## GdC2 (I4/mmm), (110) surface, 10.4 Å film
DFT-PBEsol results
remark: not the ground state
magnetic moment per atom: 2.31 μB per atom

## NbS₄V, 2D sheet
DFT-PBE results
magnetic moment per atom: 0.22 μB per atom

## Co₂Fe (P3̄m1, trigonal), (0001) face, 12.3 Å film
DFT (LDA) results
magnetic moment per atom: 1.94 μB per atom

## Co₂Sb (P4/nmm, tetragonal), (100) face, 5.6 Å film
DFT (LDA) results
magnetic moment per atom: 0.74 μB per atom

## Cr₂GeSiTe₆ (R3, rhombohedral), 2D sheet, 1 layer
PBE+D3(BJ) results
magnetic moment per atom: 0.60 μB per atom

## Re3WS4Se4 (P-6m2)
optB88-vdW results
magnetic moment per atom: 0.00 μB per atom

## CoFe₄ (C2/m, monoclinic), (100) face, 5.7 Å film
DFT-PBEsol results
magnetic moment per atom: 2.55 μB per atom

## Br₃CsV (P6₃/mmc, hexagonal), (112̄0) face, 14.9 Å film
DFT-PBEsol results
remark: not the ground state
magnetic moment per atom: 0.59 μB per atom